Computed values

the gas-phase ligand exchange BBr3 + AlI3 → BBr2I + AlBrI2 | r2SCAN-D4//ωB97X-D3(BJ) (remark: not checked against measurements) | 298 K enthalpy of the transition structure for elementary step 2 of 2 on the singlet PES relative to infinitely separated reactants: -12.0 kJ mol⁻¹
tetragonal strontium titanate, titanium-site technetium, in the q = +3 charge state | r2SCAN meta-GGA | average Bader charge of 6 O atoms 1.9 Å from the defect center: -1.12 e | average Bader charge of 2 Sr atoms 3.4 Å from the defect center: 1.64 e | average Bader charge of 6 Sr atoms 3.5 Å from the defect center: 1.64 e | Bader effective charge of an individual Ti atom at a distance of 4.0 Å from the defect center: 2.29 e | average Bader charge of 2 O atoms 4.3 Å from the defect center: -1.28 e | Bader effective charge of an individual Ti atom at a distance of 5.5 Å from the defect center: 2.31 e